hybrid DFT (HSE06) gives an adatom of S on free-standing monolayer 1T-SnS2 an equilibrium charge state at midgap of 0.00 e, a stable charge state, max. of 2 e and a minimum stable defect charge q_min of 0.00 e. HSE06 on r2SCAN geometries predicts that an In atom (bonded to 5 O; 3.87 Å from the defect) at an O vacancy (charge 0; the missing O was bonded to 2 In and 1 Ga; nearest metals In at 1.5 Å, In at 2.0 Å, Ga at 2.9 Å, Ga at 3.2 Å and In at 3.2 Å) in low-density non-crystalline InGaZnO4 (mass density 5.53 g/cm³) (remark: such values missed their lab check, which had only other elements; a learned potential made the glass) has a ¹¹⁵In quadrupolar coupling constant C_Q of -243 MHz. DFT (r2SCAN) gives self-diffusion within the plane of the (11-21)[1-100] symmetric tilt grain boundary of Ru (hcp) (remark: this method missed its lab check) a vacancy formation energy of Ru of 1.93 eV and a self-interstitial formation energy E_f^SIA of Ru of 6.22 eV. CCSD(T)//ωB97X-D3(BJ) predicts that NH2⁻ formation from Sc(NH2)3 by gas-phase DEA with loss of neutral Sc(NH2)2 (remark: not checked against measurements) has a thermochemical threshold at 0 K of 3.72 eV. scalar-relativistic r2SCAN predicts that the B–In pair (neutral atoms, isolated) (minimum-energy electronic state among those found) has an energy of the second-lowest electron configuration found relative to the lowest at r = 0.2 Å of 0.10 eV, an energy of the second-lowest electron configuration found relative to the lowest at r = 0.25 Å of 0.46 eV, an energy of the second-lowest electron configuration found relative to the lowest at r = 0.3 Å of 0.79 eV, an energy of the second-lowest electron configuration found relative to the lowest at r = 0.35 Å of 0.16 eV, an energy of the second-lowest electron configuration found relative to the lowest at r = 0.4 Å of 0.09 eV and an energy of the second-lowest electron configuration found relative to the lowest at r = 0.45 Å of 0.62 eV. r2SCAN+rVV10 predicts that a surface O atom (bonded to 2 Zr, and to Si of the adsorbate; 0.3 Å below the adsorbate-free surface's top heavy atom) beside the adsorbed product of the step O-H* + SiMe3(NMe2) → O-SiMe3* + HNMe2 on hydroxylated monoclinic ZrO2(-111), with 4.5 bridging OH per nm² (coverage 0.75 per nm²) (remark: the product may have lower forms) has a shortest O–Zr bond length of 2.19 Å, a distance from O to its farthest bonded Zr neighbor of 2.24 Å and a surface–adsorbate O–Si bond length of 1.65 Å. ωB97M-V//ωB97X-D3(BJ) predicts that the gas-phase ion-pair formation e⁻ + Ir(EtCp)2 → Ir(EtCp)⁺ + EtCp⁻ + e⁻ (remark: not checked against measurements) has a thermochemical threshold at 0 K of 9.16 eV. r2SCAN + Landauer transport gives substitutional Zn on Al sites at the Σ5 (210)[001] STGB in L1₂ Al3Sc (solute concentration per unit boundary area: 0.89 nm⁻²) (remark: this method missed its lab check on pure metals' clean boundaries; may not be converged) an increase in resistance-area product over the clean boundary of 0.13 fΩ m², an AR of 1.67 fΩ m², a 1 − T̄ (T̄ = mean electron transmission probability) of 49.0 % and a ballistic Landauer conductance per unit area of 0.2936 ×10¹⁵ S/m². r2SCAN+rVV10 predicts that the reaction C6H6N* + H2O → aniline + OH* at a full inhibitor layer of aniline (bound by aniline → C6H6N* + ½ H2; 5.4 per nm²) on bare Cu(111) slab (simulation cell cross-section 1.48 nm²) (remark: the reference surface relaxed to a lower form) has a Bader charge of the reacting N atom at the transition state of -1.21 e, a Bader charge of the reacting O atom at the transition state of -1.21 e and a Bader charge of the reacting H atom at the transition state of 0.58 e. a collision-limit estimate on r2SCAN-D4//PBE0-D3(BJ) predicts that the gas-phase reaction ZnEt2 → ZnEt + Et (remark: not checked against measurements) has a log10 of an upper bound on the high-pressure rate constant in s⁻¹ at 200 °C of -8.2, a log10 of an upper bound on the high-pressure rate constant in s⁻¹ at 300 °C of -3.4 and a log10 of an upper bound on the high-pressure rate constant in s⁻¹ at 400 °C of 0.0. DFT (r2SCAN) gives a free-standing 0.84 nm thick (10-10) film of MoP [P-6m2] (6 atomic layers, unlike faces with the top one P-terminated, with 9.7 Cl atoms/nm² adsorbed in an ordered layer on the top face, 300 K, current along [0001]) (remark: not checked against measurements; the adsorbed atoms are so close that they probably repel and overlap) a Sharvin conductance per unit width of 7.47 G₀/nm, a ballistic conductance normalised to cross-sectional area of 0.689 ×10¹⁵ S/m², a ballistic conductance per area normalized to the bulk value of 0.938, a σ/σ_bulk (same constant τ) of 0.492 and a ballistic conductance normalized to the clean-film value in the same crystallographic direction of 0.920. DFT (LDA) gives Sn-alloyed anatase TiO2 with 6 Sn on the Ti sublattice per 8 formula units (single SQS, relaxed to zero stress, space group C2/m, ideal anatase axes with a ≤ b, single domain at 0 K and constant strain) (remark: the same calculation in r2SCAN+rVV10 missed its lab check) a b-axis relative permittivity between −1 and +1 MV/cm of 14.2, an induced polarisation along the b axis at 1 MV/cm of 1.17 μC cm⁻² and an energy-storage density W at E = 1 MV/cm (E ∥ b) of 0.58 J/cm³. PBEsol ΔSCF on r2SCAN geometries predicts that a vacancy–B defect pair (V_{Ga}–B_{Ga}) in wurtzite GaN [P6_3mc] (charge -3, atom: B with 4 N at 1.50 to 1.72 Å, part of the defect) (remark: such values missed their lab check, which had only other elements) has a ΔEB(B 1s) relative to B_Ga (q = 0) of -1.46 eV. LAK on r2SCAN geometries predicts that an O atom (bonded to 3 In; 2.69 Å from the defect) at interstitial H (charge -1; as a hydroxyl; nearest metals In at 2.7 Å, In at 2.9 Å, In at 2.9 Å, In at 3.0 Å and In at 3.2 Å) in amorphous In2O3 (remark: such values missed their lab check; a learned potential made the glass; the structure isn't a minimum in HSE06; it may ionize in a larger cell; metals trap two of the electrons, and in HSE06 such forms are almost never as stable as charge +1; includes a lasting rearrangement of the glass) has a nuclear quadrupole coupling constant C_Q of ¹⁷O of 4.76 MHz. optB88-vdW//rev-vdW-DF2 gives SiCl3OH* → SiCl3* + OH* on Si-terminated tetragonal WSi2(112) (remark: the same calculation in rev-vdW-DF2 missed its lab check; the saddle is mainly another motion than the bond's breaking) a transition-state energy relative to the adsorbed reactant of 0.63 eV and a transition-state energy referenced to the vapour-phase reactant of 0.00 eV. r2SCAN+rVV10 on rescaled rev-vdW-DF2 geometries gives Si-terminated NiSi2(111) with one Ni atom 0.7 Å below the surface replaced by C (off-site relaxation of C) (remark: the same calculation in rev-vdW-DF2 missed its lab check on pure metals; reference state: a whole plane shifted sideways, so it may depend on the slab's size) an E_segr from a like site at 3.8 Å depth to this site (negative if exothermic) of -0.36 eV.